{"formula": "HfSnS2Se2", "sg": "C2/m", "case": "substitutional P on the S site (P_S) (next to 3 Sn), 1/8 substitution", "xc": "LAK", "remark": "doubtful: it includes the strain energy of another functional's geometry", "substitution energy E_sub [eV]": 2.47}
{"formula": "Ni2Cu3Al3(10-10)", "sg": "P-62m", "case": "11.2 Å thick film", "xc": "DFT-PBEsol", "work function [eV]": 4.67}
{"formula": "Ca2Rh3NiGa4", "sg": "P-4m2", "case": "neutral Ga vacancy (V_Ga) (site 2 of 3), 30-atom host supercell", "xc": "DFT-PBEsol", "average DOS within approximately ±0.4 eV of the Fermi level [states/eV per atom]": 0.435}
{"formula": "Pt4Ni3", "sg": "R3", "xc": "N12", "average DOS within approximately ±0.4 eV of the Fermi level [states/eV per atom]": 1.528, "spin polarization near EF [%]": -37.29, "largest atomic spin magnetic moment [μ_B]": 0.674}
{"formula": "Mn2Ta2O7", "sg": "C2/m", "case": "P substituting for Ta, 1 in 6", "xc": "hybrid DFT (HSE06)", "remark": "not the ground state", "computed widest DOS gap near the Fermi level EF [eV]": 3.957, "computed HOMO-LUMO gap [eV]": 3.957, "total magnetic moment per cell [μ_B]": 30, "largest atomic spin magnetic moment [μ_B]": 4.453}
{"formula": "Ti2InN MAX phase(10-10)", "case": "10.6 Å thick film", "xc": "HISS", "remark": "doubtful: it includes the strain energy of another functional's geometry", "surface energy γ [J/m^2]": 2.39}
{"formula": "Ba2GeBi2", "sg": "C2/m", "case": "substitutional Rb on the Ba site (Rb_Ba) (10-fold site), 1/12 substitution", "xc": "PET-MAD-S 1.6 (machine-learned potential)", "substitution energy E_sub [eV]": 1.50}
{"formula": "BaLa3(11-20)", "sg": "R-3m", "case": "11.2 Å thick film", "xc": "DFT (r2SCAN)", "surface energy γ [J/m^2]": 0.62}
{"formula": "Mg2Pd", "sg": "I4_1/amd", "case": "neutral Mg vacancy (V_Mg) (6-fold site), 48-site supercell, μ_Mg at the Mg-rich limit", "xc": "PET-OMAD-S (machine-learned potential)", "formation energy E_f [eV]": 1.67}
{"formula": "Fe3Al2B2(1 1 0)", "sg": "Cmmm", "case": "8.5 Å thick film", "xc": "DFT (r2SCAN)", "net magnetization [μ_B/atom]": 0.68}
{"formula": "AlB2-type VB2", "case": "neutral C interstitial (C_i), 24-site supercell, μ_B at the B-rich limit", "xc": "DFT (r2SCAN)", "formation energy E_f [eV]": 6.13}
{"formula": "La3CoAl3Si2(10-10)", "sg": "P-62m", "case": "6.1 Å thick film", "xc": "PBEsol+DMFT", "computed energy band gap [eV]": 0.00}
{"formula": "USbTe", "sg": "P4/nmm", "case": "neutral Sb antisite on the Te site (Sb_Te), 24-atom host supercell", "xc": "DFT (LDA)", "average DOS within approximately ±0.4 eV of the Fermi level [states/eV per atom]": 2.303, "spin polarization near EF [%]": 82.92, "total magnetic moment per cell [μ_B]": 18.87, "largest atomic spin magnetic moment [μ_B]": 2.289}
{"formula": "MgGa", "sg": "Cmcm", "xc": "DFT-PBEsol", "average DOS within approximately ±0.2 eV of the Fermi level [states/eV per atom]": 0.310, "average vF [10⁵ m/s]": 9.941}
{"formula": "PuOs2Si2(1 0 0)", "sg": "I4/mmm", "case": "6.1 Å thick film", "xc": "DFT (LDA)", "average DOS within approximately ±0.2 eV of the Fermi level [states/eV per atom]": 2.413, "spin polarization near EF [%]": 73.97, "largest atomic spin magnetic moment [μ_B]": 4.986}
{"formula": "La4InGa2", "sg": "R-3m", "xc": "DFT-PBEsol", "E_f [eV atom⁻¹]": -0.42}
{"formula": "Cu2HgSiS4", "sg": "I-42m", "xc": "DFT (r2SCAN)", "bulk modulus K [GPa]": 81}
{"formula": "AuZn(0 0 1)", "sg": "P2_13", "case": "10.0 Å thick film", "xc": "vdW-DF3-opt1", "work function [eV]": 4.89}
{"formula": "Co5B2Si", "sg": "Fmmm", "case": "neutral B vacancy (V_B), 32-atom host supercell", "xc": "hybrid DFT (HSE06)", "remark": "doubtful: the cells may be in different spin or electronic states, so their differences needn't come from the stated change", "average DOS within approximately ±0.4 eV of the Fermi level [states/eV per atom]": 0.183, "spin polarization near EF [%]": 15.84, "total magnetic moment per cell [μ_B]": 28.3, "largest atomic spin magnetic moment [μ_B]": 1.715}
{"formula": "Ba4SrB3N6", "sg": "Im-3m", "case": "substitutional Ca on the Ba site (Ca_Ba), 1/8 substitution", "xc": "WC", "average DOS within approximately ±0.4 eV of the Fermi level [states/eV per atom]": 0.428}
{"formula": "VPtSSe3", "sg": "Cm", "case": "2D slab, number of layers: 1", "xc": "r²SCAN+D3(BJ)", "net magnetization [μ_B/atom]": 0.17}
{"formula": "Ca4Bi2O", "sg": "I4/mmm", "case": "neutral Ca vacancy (14-fold site), 35-atom cell", "xc": "DFT (r2SCAN)", "computed widest DOS gap near the Fermi level EF [eV]": 1.153, "computed HOMO-LUMO gap [eV]": 0.000}
{"formula": "BaPtAs2O8", "sg": "C2/m", "case": "substitutional Sb on the As site (Sb_As), 1/6 substitution", "xc": "SOGGA", "computed widest DOS gap near the Fermi level EF [eV]": 1.435, "computed HOMO-LUMO gap [eV]": 1.435}
{"formula": "HfCo2Al", "sg": "Fm-3m", "case": "neutral Hf vacancy (V_Hf), 32-atom host supercell", "xc": "DFT (r2SCAN)", "average DOS within approximately ±0.4 eV of the Fermi level [states/eV per atom]": 0.611, "spin polarization near EF [%]": 5.31, "total magnetic moment per cell [μ_B]": 9.987, "largest atomic spin magnetic moment [μ_B]": 1.005}